formula, case, functional, result
gas-phase ligand exchange Al(N(CH3)2)3 + Al(CH3)3 → Al(N(CH3)2)2(CH3) + Al(N(CH3)2)(CH3)2, -, ωB97X-D3(BJ), Al-C distance (new bond in the first product) 1.95 Å; Al-C Mayer bond order (new bond in the first product) 1.10; Hirshfeld charge on the Al in the first product 0.57 e; Al-N distance (new bond in the second product) 1.78 Å; Al-N Mayer bond order (new bond in the second product) 1.14; Hirshfeld charge on the Al in the second product 0.57 e
gaseous AlMe2(dmae), dmae: 2-dimethylaminoethoxo, PBE0-D3(BJ), Al-C distance (centre to ligand) 1.970 Å; Al-O distance (centre to ligand) 1.760 Å; Al-N distance (centre to ligand) 2.079 Å; intrinsic atomic orbital charge on the central Al 1.17 e; Bader charge on the central Al 2.40 e
exchange reaction Al(CH3)3(g) + AlH3(g) → AlH(CH3)2(g) + AlH2(CH3)(g), -, ωB97X-D3(BJ), Al-C distance (reacting bond in the first reactant) 1.96 Å; Al-C Mayer bond order (reacting bond in the first reactant) 1.05; Hirshfeld charge on the Al in the first reactant 0.59 e; Al-H distance (reacting bond in the second reactant) 1.59 Å; Al-H Mayer bond order (reacting bond in the second reactant) 0.95; Hirshfeld charge on the Al in the second reactant 0.49 e
the transition state of the gas-phase ligand exchange Rh(CH2CHCH2)3 + AlH3 → RhH(CH2CHCH2)2 + AlH2(CH2CHCH2), "singlet path, step 1 of 2", ωB97X-D3(BJ), Al-C distance (bond that the reaction forms) 2.11 Å; Al-C Mayer bond order (bond that the reaction forms) 0.69